DFT results

RuLaSi in P4/nmm, copper dopant on a ruthenium site (Cu(Ru)), substituted fraction x = 1/8 / DFT-PBE / density of states within about 0.4 eV of the Fermi energy: 0.627 states/eV per atom